[HSE] NiAgIn4 (No. 123), under an applied pressure of 3 GPa: near-Fermi-level density of states (DOS, window half-width ≈ 0.2 eV) = 0.274 states/eV per atom